the reaction CO* → C* + O* on Mo(111) by harmonic transition-state theory on optB88-vdW//rev-vdW-DF2 (remark: the same calculation in rev-vdW-DF2 missed its lab check on barriers) → log10 of the forward rate coefficient in s⁻¹ at 200 °C 6.4, log10 of the forward rate coefficient in s⁻¹ at 300 °C 7.5, log10 of the forward rate coefficient in s⁻¹ at 400 °C 8.3, log10 of the backward rate constant in site⁻¹ s⁻¹ at 300 °C and unit coverages -0.1, log10 of the reaction probability per gas-surface collision at 300 °C 0.0
a-SiO2 (4.1 OH/nm²), (1,3-cyclohexadiene)(p-cymene)ruthenium adsorbed on a full inhibitor layer of acetic acid (bound by AcOH + OH* → C2H3O2* + H2O; 3.4 per nm²), 1.45 nm² supercell by transition-state theory on HSE06-D3(BJ)//r2SCAN+rVV10 (remark: not checked against measurements; one patch of a glass that a learned potential made; the slab has a lower form; with estimated vibrations) → Arrhenius desorption activation energy of the intact molecule at 250 °C 0.81 eV, log10 of the first-order rate constant for molecular desorption in s⁻¹ at 150 °C 9.3, log10 of the first-order rate constant for molecular desorption in s⁻¹ at 250 °C 11.1, log10 of the first-order rate constant for molecular desorption in s⁻¹ at 350 °C 12.4
O interstitial in low-density amorphous InGaZnO4 (5.24 g/cm³), peroxide site, bond lengths at q = 0: O(1)–Ga 1.86 Å, O(1)–In 2.18 Å, O(2)–Zn 2.02 Å, O(2)–In 2.18 Å by HSE06 (remark: a learned potential made the glass; not checked against measurements, and a related check on crystals missed; a single hole may be bound too weakly; one site in one model) → effective Hubbard correlation energy U of the defect -0.77 eV
elemental silicon-I, fluorine–oxygen complex (F_i–O_i), charge 0, spin 1/2, about Cs symmetry, nucleus: Si with 4 Si at 2.31 to 2.36 Å, 2.31 Å from the atom with the most spin, mean of 2 alike by DD-PBE0 on HSE06 geometries (remark: this charge is never the stable one) → net spin within the atom's Voronoi cell 0.025 electrons
m-hafnium(IV) oxide, aluminum replacing hafnium (AlHf), charge +1, spin 1, about C1 symmetry, nucleus: O with 3 Hf at 2.03 to 2.18 Å, 2.71 Å from the atom with the most spin by PBEsol on HSE06 geometries (remark: a lower, rearranged state exists; the sign means little, as η is near 1) → e²qQ/h for ¹⁷O 1.16 MHz
fluorine substituting for oxygen in amorphous indium gallium oxide with In:Ga = 1:5, on a host O site, original nearest neighbours Ga (1.87 Å), Ga (1.89 Å) and In (2.13 Å) by HISS (remark: a learned potential made the glass; not checked against measurements; one site in one model) → (1+/1-) level's depth below the conduction band minimum -0.15 eV
elemental tantalum in Im-3m, [110] compression with full transverse and shear relaxation by r²SCAN → transverse strain ε_⊥ orthogonal to [001] and the load under an applied compressive strain of 0.8% 0.2 %, transverse strain ε_⊥ orthogonal to [001] and the load under an applied compressive strain of 2% 0.5 %, transverse strain ε_⊥ orthogonal to [001] and the load under an applied compressive strain of 4% 1.0 %, transverse strain ε_⊥ orthogonal to [001] and the load under an applied compressive strain of 6% 1.8 %, transverse strain ε_⊥ orthogonal to [001] and the load under an applied compressive strain of 8% 2.6 %, transverse strain ε_⊥ orthogonal to [001] and the load under an applied compressive strain of 10% 3.0 %
the gas-phase dissociation tBuCHO → CH3C(CH2)(CH3)CHO + H, parent molecule: 2,2-dimethylpropanal by r2SCAN-D4//ωB97X-D3(BJ) (remark: not checked against measurements) → bond dissociation energy (BDE) at 0 K 4.05 eV
t-Hf0.5Zr0.5O2 (110) slab in vacuum (P42/nmc, 6 cation layers), cations ordered in alternating Hf and Zr planes, 2 HCl added to each face of the 26 Å² surface cell, Miller indices for a 3.6 × 3.6 × 5.2 Å cell by r2SCAN+rVV10 (remark: not checked against measurements) → relative energy of the parent bulk polymorph, referenced to bulk monoclinic P21/c 94.9 meV per cation
(0001) face of bare ruthenium, ordered monolayer of the alcohol C18H38O (R-OH → RO* + ½ H2, R = octadecyl), packing density 5.29 molecules/nm², 1 per supercell by rev-vdW-DF2 (remark: this kind of calculation missed its lab check; such changes were mostly too negative) → work function difference (coated minus uncoated) -2.18 eV